Simulation summary

When Na substituting for Mg (site 1 of 3) in Mg3ZnO4 [Cm] (1 in 12) is calculated with DFT (PBEsol), the net spin magnetic moment per cell is 1 μB and the maximum local spin moment is 0.208 μB.
When Sb substituting for Se (next to 2 Bi, 1 La and 3 Li) in Li2LaBiSe4 [P2/m] (1 in 16) is calculated with r²SCAN+D3(BJ) (remark: doubtful), the net spin magnetic moment per cell is 0.107 μB and the maximum local spin moment is 0.044 μB.
When a phosphorus substitutional on lead (PPb) in macedonite (PbTiO$_{3}$) (substitution level 1/8) is calculated with DFT (PBEsol) (remark: doubtful), the net spin magnetic moment per cell is 0.109 μB and the maximum local spin moment is 0.013 μB.
We ran Hartree-Fock on Cr substituting for Ge in alpha-GeTe [R3m] (3.7% Cr) and found that its net spin magnetic moment per cell is 4 μB and its maximum local spin moment is 3.807 μB.
When a silicon substitutional on sulfur (SiS) in 2H-WS$_{2}$ [P6$_{3}$/mmc] (substitution level 1/16) is calculated with rev-vdW-DF2 (remark: doubtful), the net spin magnetic moment per cell is 0.367 μB and the maximum local spin moment is 0.092 μB.
When a cobalt substitutional on iron (CoFe) (site 3 of 3) in W$_{2}$Fe$_{3}$Al$_{2}$ [R3m] (substitution level 1/12) is calculated with DFT (r2SCAN) (remark: doubtful: the moment doesn't fit the electron count, so bands are partly filled on this k-mesh), the net spin magnetic moment per cell is 0.778 μB and the maximum local spin moment is 1.274 μB.
When a neutral iron vacancy (VFe) in FeIn$_{2}$S$_{4}$ [I$\bar{4}$2m] (supercell size: 35 atoms) is calculated with DFT (r2SCAN), the net spin magnetic moment per cell is 18 μB and the maximum local spin moment is 3.587 μB.
We ran hybrid DFT (HSE06) on a gallium substitutional on silicon (GaSi) (3-fold site) in Ba$_{2}$Si [P31m] (substitution level 1/9) and found that its net spin magnetic moment per cell is 1 μB and its maximum local spin moment is 0.356 μB.
We ran r²SCAN+rVV10 on a neutral strontium vacancy (VSr) (site 1 of 2) in BaSr$_{3}$S$_{4}$ [P4/mmm] (supercell size: 32 atoms) (remark: doubtful: the moment doesn't fit the electron count, so bands are partly filled on this k-mesh) and found that its net spin magnetic moment per cell is 1.782 μB and its maximum local spin moment is 0.241 μB.
When an iodine substitutional on tellurium (ITe) in Ag$_{2}$ZnSnS$_{3}$Te [P1] (substitution level 1/5) is calculated with DFT (r2SCAN) (remark: doubtful: the moment doesn't fit the electron count, so bands are partly filled on this k-mesh), the net spin magnetic moment per cell is 0.750 μB and the maximum local spin moment is 0.141 μB.
We ran DFT (r2SCAN) on a neutral titanium vacancy (VTi) (site 1 of 3) in Ti$_{3}$GeO$_{8}$ [P2] (supercell size: 24 atoms) and found that its net spin magnetic moment per cell is 4 μB and its maximum local spin moment is 0.730 μB.
We ran OFR2 on a neutral arsenic vacancy (VAs) (site 2 of 3) in GaAlBAs$_{3}$ [Cm] (supercell size: 36 atoms) and found that its net spin magnetic moment per cell is 1 μB and its maximum local spin moment is 0.190 μB.
When a tin substitutional on phosphorus (SnP) (site 4 of 4) in InAl$_{2}$BP$_{4}$ [Pm] (substitution level 1/16) is calculated with DFT (PBEsol) (remark: doubtful), the net spin magnetic moment per cell is 0.399 μB and the maximum local spin moment is 0.054 μB.
We ran DFT (r2SCAN) on a neutral indium vacancy (VIn) (site 2 of 2) in In$_{2}$GaAl$_{3}$Sb$_{6}$ [P3m1] (supercell size: 36 atoms) (remark: doubtful: the moment doesn't fit the electron count, so bands are partly filled on this k-mesh) and found that its net spin magnetic moment per cell is 0.771 μB and its maximum local spin moment is 0.150 μB.
We ran mBJ on S substituting for F in matlockite-type BaFI [P4/nmm] (1 in 8) and found that its net spin magnetic moment per cell is 1 μB and its maximum local spin moment is 0.535 μB.
We ran r²SCAN+D3(BJ)-ATM on a neutral Na vacancy (site 2 of 2) in KNa2BiBr6 [R3] (30-atom cell) and found that its net spin magnetic moment per cell is 1 μB and its maximum local spin moment is 0.096 μB.